Q: What does rev-vdW-DF2 give for RuH(PF3)3* → RuH(PF3)2* + PF3* on Ru(0001) (remark: an earlier saddle may be higher)?
A: The breaking Ru-P bond distance at the TS is 3.27 Å, the absolute value of the transition-state imaginary frequency, frozen slab is 35 1/cm, the total net Bader charge of the adsorbed species in the TS geometry is -0.47 e and the zero-point vibrational energy correction to the forward reaction barrier is 0.00 eV.

Task: estimate the rev-vdW-DF2 result for the reaction Ru(PF3)* → Ru* + PF3* on Ru/Si-terminated CsCl-type RuSi(110) (remark: the saddle has no imaginary mode on a rigid slab; the surface itself rearranges; an earlier saddle may be higher).
Answer: breaking Ru-P bond distance at the TS 3.15 Å, total net Bader charge of the adsorbed species in the TS geometry -0.91 e and zero-point vibrational energy correction to the forward reaction barrier 0.01 eV